Computed values

low-cristobalite SiO2(101) (single-silanol coverage: 4.9 nm⁻²), band of the symmetric Hf-N stretch of N bonded to two C and Hf (mixed with the rock of CH3 bonded to N; symmetric N-C stretch of CH3 bonded to N; one mode per cell) at the reacting site after the step Mg-O-H* + Hf(NMe2)4 → Mg-O-Hf(NMe2)3* + HNMe2 (earlier: MgCp2 binds at O-H and loses Cp as CpH, then H2O replaces the grafted group's Cp with OH, releasing CpH), 1.6 nm² cell
functional: PBEsol
remark: not checked against measurements; the product may have lower forms; rough, from few k-points
sum of the two in-plane components of the infrared intensity per cell: 6.6 km/mol